Calculations on C on O's site next to Y on Hf's site in HfO2 (space group Pca21) (charge 0, spin 1/2, on the O site with 4 Hf at a mean 2.18 Å, about C1 symmetry, nucleus: O with 3 Hf at 2.04 to 2.14 Å, 2.68 Å from the atom with the most spin) with DD-PBE0 on HSE06 geometries (remark: the electron may be partly the host's own) yield an isotropic ¹⁷O hyperfine coupling a of -11.9 MHz, an axial ¹⁷O hyperfine coupling b (A∥ = a + 2b) of -5.55 MHz, a quadrupole coupling eQVzz/h of ¹⁷O of 1.59 MHz and a net spin on the atom (in its Voronoi cell) of 0.038 electrons.